r2SCAN+SOC predicts that Ba substituting for La in La2CuO4 (space group Cmce) (1 in 8) (remark: doubtful: it includes the strain energy of another functional's geometry) has an energy of substitution of 2.44 eV.
r2SCAN+D3(BJ) gives V2TaMoS8 (space group Pmm2) an electronic DOS in a window of about ±0.4 eV centered on the Fermi energy of 0.323 states/eV per atom, a spin polarization around the Fermi energy of -10.06 % and a largest local spin magnetic moment μ_spin of 0.993 Bohr magnetons.